Calculated properties

- 4H-silicon carbide (No. 186), C-Ti pair (C_Si–Ti_Si), 4H polytype, charge 0, C1 symmetry, local vibrational mode: the highest of 5 found about its light atoms, mostly of atoms other than the defect's C, in a phonon gap: r²SCAN (remark: its lab check passed, but had no case like this; the defect has a further local mode, which wasn't calculated) Δω_harm (¹²C→¹³C at defect C) -1.6 cm-1, ¹²C→¹³C isotope shift of the harmonic frequency for one C atom 1.66 Å from the defect's C -8.0 cm-1
- gallium(III) nitride (GaN), In-H pair (In_Ga–H_i), charge +1, Cs symmetry, local vibrational mode: the 6th highest of 6, mostly of atoms other than the defect's H, in a phonon gap: r²SCAN (remark: its lab check passed, but had no case like this) Δω_harm (H→D at the defect) -11.8 cm-1, harmonic isotopic frequency ratio ω_H/ω_D (D substituted for the H atom of the defect) 1.028, Δω_harm (¹⁴N → ¹⁵N at an N site 1.03 Å from the defect H) -11.9 cm-1
- β-silicon nitride, Mg-Si pair (Mg_Si–Si_N), charge -2, C1 but nearly Cs symmetry, local vibrational mode: the highest of 4 found about its light atoms, mostly of atoms other than the defect's Mg: r²SCAN (remark: further local modes may be missing) Δω_harm (¹⁴N → ¹⁵N at an N site 1.88 Å from the defect Mg) -31.1 cm-1
- 2H-tungsten disulphide (No. 194), H-H pair (H_i–H_i), 2H polytype, at the measured lattice, charge 0, C2h symmetry, local vibrational mode: the highest of 5, mainly a stretch of H-H: r²SCAN harmonic isotopic wavenumber shift for H → D substitution at both H sites of the defect -1213.4 cm-1, ν(H)/ν(D) (harmonic, H → D at both defect H atoms) 1.414
- IGZO (InGaZnO4) (No. 10), Si-vacancy pair (Si_Ga–V_O), Ga and Zn ordered in rows, charge +1, C1 but nearly Cs symmetry, local vibrational mode: the 4th highest of 4, mostly of atoms other than the defect's Si: r²SCAN (remark: its lab check passed, but had no case like this) harmonic vibrational frequency shift on substituting ³⁰Si for the defect's ²⁸Si -2.0 cm-1
- silicon (Si), Pt-C pair (Pt_Si–C_i), charge +1, Cs symmetry, local vibrational mode: the 2nd highest of 2: r²SCAN Δω_harm (¹²C→¹³C at defect C) -19.6 cm-1
- sinoite (disilicon dinitride oxide), P-H pair (P_Si–H_i), charge 0, C1 symmetry, local vibrational mode: the 2nd highest of 4, a bend or wag of H across its bond to P: r²SCAN harmonic isotopic shift on replacing ¹⁶O with ¹⁸O at a site 1.61 Å from the defect's P -2.5 cm-1
- α-quartz silicon dioxide, C-H pair (C_Si–H_i), charge +1, C1 symmetry, local vibrational mode: the 3rd highest of 6: r²SCAN (remark: its lab check passed, but had no case like this) Δω_harm (¹²C→¹³C at defect C) -38.5 cm-1
- bixbyite In2O3 (Ia-3), C on O's site next to Mo on In's site, charge +3, C1 symmetry, local vibrational mode: the highest of 2, an asymmetric O-C-Mo stretch: r²SCAN (remark: its lab check passed, but had no case like this) Δω_harm (¹²C→¹³C at defect C) -36.8 cm-1, harmonic isotopic shift on replacing ¹⁶O with ¹⁸O at a site 1.33 Å from the defect's C -17.6 cm-1
- diamond (carbon), interstitial B, charge +1, Cs but nearly C2v symmetry, local vibrational mode: the highest of 2, mainly a stretch of C-B: r²SCAN (remark: the structure may be metastable in r2SCAN) Δω_harm (¹¹B→¹⁰B at defect B) 46.1 cm-1, ¹²C→¹³C isotope shift of the harmonic frequency for one C atom 1.32 Å from the defect's B -33.2 cm-1
- beta-gallia (No. 12), C-H pair (C_O–H_i), charge +1, at a 3-fold site of O, C1 symmetry, local vibrational mode: the 3rd highest of 4, a bend or wag of H across its bond to O: r²SCAN Δω_harm (H→D at the defect) -366.4 cm-1, harmonic isotopic frequency ratio ω_H/ω_D (D substituted for the H atom of the defect) 1.385, harmonic isotopic shift on replacing ¹⁶O with ¹⁸O at a site 1.04 Å from the defect's H -1.7 cm-1
- α-aluminium oxide (No. 167), C-Zn pair (C_Al–Zn_Al), charge +2, C1 symmetry, local vibrational mode: the 2nd highest of 3: r²SCAN (remark: its lab check passed, but had no case like this) Δω_harm (¹²C→¹³C at defect C) -40.0 cm-1